First-principles data

compound, symmetry, case, theory, E_f [eV atom⁻¹]
KInBr2 (potassium indium bromide), P4/mmm, -, r2SCAN, -1.4
Ba2NiMnO6 (barium nickel manganese oxide), Fm-3m, -, r2SCAN+U, -2.0
TiVCl2F4, P1, -, r2SCAN+U, -2.8
KFe3O6, C2/m, -, r2SCAN+rVV10, -1.6
KTi4As5 (potassium titanium arsenide), P-6m2, -, r2SCAN, -0.9
PtTe (platinum telluride), R-3m, -, r2SCAN+rVV10, -0.2
CsKH2 (cesium potassium hydride), P4/nmm, -, r2SCAN+rVV10, -0.2
ScHSe, P-6m2, -, r2SCAN+rVV10, -1.5
NaSiBO4, Pna21, non-spin-polarized, r2SCAN, -2.7
CsRbCl2 (cesium rubidium chloride), Fm-3m, -, PBE, -1.9
Ni2MnS2 (nickel manganese sulfide), P-3m1, -, r2SCAN, -0.5
CoThV2O8 (cobalt thorium vanadium oxide), I-4m2, -, r2SCAN+U, -2.6
Zr2RuIn8 intermetallic, P4/mmm, -, r2SCAN, -0.3
MgMn2As2, P-4m2, -, r2SCAN, -0.6
CaAlCH, P3m1, -, HSE06, -0.3
KMnFeP2, Cmme, -, r2SCAN+rVV10, -0.6
Rb2NiAs2 (rubidium nickel arsenide), Cmcm, -, PBE, -0.4
Na4WO5 (sodium tungsten oxide), C2/m, -, PBE, -2.0
BaPaTaO6, P-6c2, -, r2SCAN, -3.5
Ba4CaCdBi4, I222, -, r2SCAN+rVV10, -1.0
LuZrCl7, P-1, -, PBE, -2.0
Ga2SeS2, Imm2, -, r2SCAN+rVV10, -0.8
PbNiF8 (lead nickel fluoride), P-1, -, PBE, -1.6
NaPt2Se3, R-3m, -, r2SCAN+rVV10, -0.6
cadmium tetraphosphide, P21/c, -, r2SCAN, -0.1
Rb2PdF6 (rubidium palladium fluoride), P63mc, -, r2SCAN, -2.3
KMgBi intermetallic, P4/nmm, -, r2SCAN, -0.6
strontium nitride fluoride, Fd-3m, -, HSEsol, -2.0
ScRu2Be3 intermetallic, P6/mmm, -, PBE, -0.3
Sr2LaTa3O11, Immm, -, r2SCAN, -3.4
ZrNi2S (zirconium nickel sulfide), P63/mmc, -, PBE, -0.5
AlU3O6(OH)6, R-3, -, r2SCAN+U, -2.5